First-principles data

formula  case  functional  remark  result
α-cristobalite SiO2(101) with 4.9 single silanols per nm²  band of the bend of CH bonded to two C and Ru (mixed with the C-C stretch of CH bonded to two C and Ru; the highest in wavenumber of 3 such; 2 modes per cell) at the reacting site before the step O-Ru(EtCp)* + N2H4 → O-Ru(NHNH2)* + EtCpH (earlier: Ru(EtCp)(dmpd) binds at O-H and loses dmpd as Hdmpd; dmpd = 2,4-dimethylpentadienyl), 1.6 nm² cell  r2SCAN+rVV10  such values missed their lab check in r2SCAN+rVV10  intensity-weighted average harmonic wavenumber 1221 cm^-1
AsH$_3$ adsorbed at the bare (001) face of monoclinic HfO$_2$  coverage 0.95 per nm², intact  rev-vdW-DF2//r2SCAN+rVV10  not checked against measurements; the surface is metastable, as it has a lower form  adsorption energy E$_{ads}$ (negative = exothermic) -0.66 eV